Sr₂CN₂F₂ (space group #164), (11-20) surface, 4.0 Å thin film / r2SCAN meta-GGA / E_vac − E_CBM 1.1 eV
AgSn₂Sb (space group #166), Bi_Sn, 1 of 14 replaced / r2SCAN+SOC / average DOS within approximately ±0.4 eV of the Fermi level 0.421 states/eV per atom
YRh₂Sn (space group #194) / BEEF-vdW / average DOS within approximately ±0.4 eV of the Fermi level 0.735 states/eV per atom
Mg2Cd2S3Te (space group P3m1) / r2SCAN meta-GGA / theoretical minimum direct band gap 0.667 eV
HfTi₂V₂N₅ (space group #139) / r2SCAN meta-GGA / unit-cell parameter a 3.008 Å / lattice constant c 21.43 Å
TaRh₂ (space group #141), (001) surface, 12.0 Å thin film / PET-OMat-S (machine-learned potential) / γ_surf 2.6 J/m^2
Ti₂Ta₂Ru₃Cu (space group #160), neutral Ta_Ru (site 2 of 3), 32-atom supercell, elemental reference states / PET-OMat-S (machine-learned potential) / formation energy 1.0 eV
W₃CoB₃ (space group #63), Nb_W (15-fold site), 1 of 18 replaced / r2SCAN+SOC / substitution energy E_sub -0.8 eV